Calculated properties

Task: estimate the HISS result for the •Ga≡N3 defect near the interface of SiO₂ on polar-face Al₀.₂₅Ga₀.₇₅N (0.6 Å into the Al0.25Ga0.75N from interface 1, the metal face, (0001), of Al0.25Ga0.75N against SiO2, total charge 0, reaction: among the atoms of Ga-Cl + H2O, a step that breaks Al-Cl and forms Al-O) (remark: one path at one site in one model; a more direct path may be much lower; the reactants have a lower arrangement; not checked against measurements).
Answer: ΔE‡ (forward) 0.28 eV

Q: What does HSE06 give for a defect pair of lithium on the gallium site and calcium on the gallium site in monoclinic gallium oxide (charge 0, spin 1/2, on the Ga site with 4 O at a mean 1.84 Å and the Ga site with 6 O at a mean 2.00 Å, about C1 symmetry, nucleus: O with 1 O at 1.31 Å, 1 Ga at 2.18 Å and 1 Ca at 2.43 Å, with the most spin)?
A: The ¹⁷O isotropic hyperfine coupling constant is -50.0 MHz, the anisotropic ¹⁷O hyperfine coupling constant b (A∥ = a + 2b) is -93.4 MHz, the ¹⁷O quadrupolar coupling constant C_Q is 15.5 MHz, the electric field gradient asymmetry parameter is 0.85, the local spin population from Voronoi analysis is 0.533 electrons and the N_s↑ − N_s↓ in the atom's PAW sphere is 0.009 electrons.